TaW5 (space group Cmmm), at 3 GPa by DFT (r2SCAN) -> lowest optical phonon at the zone centre (negative if imaginary) 152.5 cm⁻¹
CoRuAg (space group I4mm) by DFT (PBEsol) -> lowest optical phonon at the zone centre (negative if imaginary) 111.5 cm⁻¹
ZrTiNi2Ge4 (space group P4mm) by HISS -> bulk modulus 139 GPa
Zr₃SeS₂ (space group R32) by DFT (r2SCAN) -> density 6.184 g/cm³, mean distance to the nearest neighbour 2.665 Å, lattice constant a 6.060 Å, lattice constant c 10.56 Å, mean distance from S to its 6 nearest neighbours 2.671 Å, mean distance from Se to its 6 nearest neighbours 2.695 Å
YKSTe (space group R3m) by optPBE-vdW -> formation energy -1.72 eV per atom
Pb₂Sn₃HgSe₆ (space group Cm) by SevenNet-l3i5 (machine-learned potential) -> volume 28.2 Å³ per atom
CuNi₂AuN (space group P4/mmm) by PBEsol+DMFT -> largest lasting moment of a d shell in the paramagnet 0.152 μB, largest instantaneous moment of a d shell 1.041 μB, mass enhancement of the quasiparticles 1.537
LiScSnPbO₆ (space group R3) by DFT (PBEsol) -> volume 12.1 Å³ per atom
VW (space group Fd3̄m) by OFR2 -> volume 14.4 Å³ per atom
HgAlAsSe (space group R3m) by GW (G0W0@HSE06) -> calculated smallest direct gap 1.325 eV
Cd₅S₄Se (space group Cm) by DFT (PBEsol) -> volume 25.3 Å³ per atom
Sn₂TiS₂Se₄ (space group P3̄m1) by rVV10 -> bulk modulus 35 GPa
Rb₂SeI₄ (space group I4/mmm), lattice fixed to that of K₂SeI₄ by hybrid DFT (HSE06) -> calculated smallest direct gap 2.538 eV
Sr₃InO (space group Pm3̄m) by hybrid DFT (HSE06) (remark: without LO-TO splitting) -> highest zone-center phonon frequency 219 cm⁻¹
CaCu2SiP (space group I4mm) by DFT (r2SCAN) -> density of states within about 0.2 eV of the Fermi level 0.195 states/eV per atom, Drude plasma energy (mean over directions) 4.745 eV, Drude plasma energy (in the basal plane) 4.919 eV, Drude plasma energy (along c) 4.376 eV, resistivity times mean free path, ρλ (mean over directions) 18.60 10⁻¹⁶ Ω m², resistivity times mean free path, ρλ (in the basal plane) 18.07 10⁻¹⁶ Ω m²
CsRbK₂Au₂Sb₂ (space group Pm), (001) plane strained biaxially by -1% by DFT (r2SCAN) (remark: doubtful) -> mean electronic relative permittivity 6.584, long-wavelength refractive index (mean over directions) 2.566
SrMg₄Sc (space group F4̄3m), uniaxial strain ε = +2.4% along [110] by hybrid DFT (HSE06) -> lowest optical phonon at the zone centre (negative if imaginary) 108.3 cm⁻¹
Na₂WO₂F₄ (space group C2/m) by r2SCAN+D3(BJ) (remark: without LO-TO splitting) -> highest zone-center phonon frequency 905 cm⁻¹
NaAlS₂ (space group C2) by DFT (r2SCAN) -> calculated band gap 3.89 eV
HfZr₂TiN₂ (space group Pm) by vdW-DF-cx -> calculated band gap 0.00 eV
BaCdSn (space group Imm2) by rev-vdW-DF2 -> formation energy -0.53 eV per atom
Zr4MgSn (space group I422) by DFT (PBEsol) -> resistivity at 300 K 97.3 μΩ cm
YLa₂Ga₃ (space group P4/mmm) by hybrid DFT (HSE06) -> formation energy -0.65 eV per atom
ZrW₂S₅Se (space group Cm) by optPBE-vdW -> calculated band gap 0.00 eV